Computed values

According to HSE06 on r2SCAN geometries, a Ga atom (bonded to 4 O; 3.92 Å from the defect) at an O vacancy holding one H (charge +1; as H on metal; the missing O was bonded to 2 In and 2 Zn; nearest metals In at 2.0 Å, Zn at 2.2 Å, In at 2.2 Å, Zn at 2.3 Å and Ga at 3.4 Å) in amorphous InGaZnO4 of low density (5.24 g/cm³) (remark: such values missed their lab check; a learned potential made the glass) has a quadrupole coupling C_Q of ⁷¹Ga of 19.7 MHz.